Computed values

amorphous Ta2O5, one N2 molecule, at one cell's bottleneck, centred 2.17 Å from the nearest atom of the undisturbed glass, closest contact N to O 2.43 Å by rev-vdW-DF2 on r²SCAN+rVV10 geometries (remark: not checked against measurements; a learned potential made the glass; what the saddle joins is unconfirmed; the top is approximate, as no saddle converged) -> bottleneck energy of the easiest permeation path through the glass, relative to the permeant in vacuum 2.59 eV, energy barrier for diffusion along the easiest path through the glass (highest point minus lowest-energy site) 2.21 eV
complexation equilibrium [TiF2(H2O)4]²⁺ + F⁻ ⇌ [TiF3(H2O)3]⁺ + H2O in water by ωB97M-V/SMD//B3LYP-D4 with no outer waters (remark: this method missed its lab check; the method's mean absolute error on like measurements is 8.1 log units) -> log₁₀ K_bind (25 °C) 31.5, standard free energy of reaction (ΔG°_r, 25 °C) -179.7 kJ mol⁻¹
MgO (Fm-3m), Ga on Mg's site, charge +1 by r²SCAN + T-matrix (remark: not checked against measurements; the defect's scattering is probably a little low; a weak resonance can come from the cell's size) -> resonance frequency for phonon scattering 5.5 THz
gaseous InH(NMe2)⁺, singlet, cation of: (dimethylamido)hydridoindium by ωB97X-D3(BJ) -> r(In-H) (center to ligand) 1.641 angstrom, distance between the indium and nitrogen atoms 1.918 angstrom, angle subtended at In by H and N 180 degrees
gaseous Ru(EtCp)(CO)⁺, singlet, cation of: carbonyl(ethylcyclopentadienyl)ruthenium by ωB97X-D3(BJ) -> zero-point energy EZP 4.110 eV
the gas-phase reaction Hf(NEt2)4 → HfH(NEt2)3 + EtN=CHMe by transition-state theory on ωB97M-V//PBE0-D3(BJ) (remark: not checked against measurements) -> log10 k∞ (s⁻¹) at 200 °C -5.8, log10 k∞ (s⁻¹) at 300 °C -2.5, log10 k∞ (s⁻¹) at 400 °C -0.1
cation-codoped polar orthorhombic ZrO2 containing Sc (6.25% of cation sites) and Nb (6.25% of cation sites), no applied stress, random alloy modelled by one Zr28Sc2Nb2O64 SQS, single-domain, axis convention: 1 the longest axis, 3 parallel to P on the fluorite-referenced branch by DFT-r2SCAN (remark: not checked against measurements) -> e33 -1.52 C/m², e31 -2.27 C/m², e32 -1.99 C/m², e15 -0.36 C/m², e24 0.76 C/m²
I-covered Ti(0001) (0.8 I atoms per nm² on the terrace), etch step *TiI2 + *I → TiI3(g) (the Ti is an adatom, and takes I from the terrace), A = 1.19 nm² per surface cell by RPBE//r²SCAN+rVV10 (remark: not checked against measurements; a higher saddle may lie on the way; its electronic state is in doubt; r2SCAN+rVV10's magnetism here may be an artefact; the open-shell product is less sure) -> overall energy barrier, desorption included (largest energy rise from any state to any later state) 4.19 eV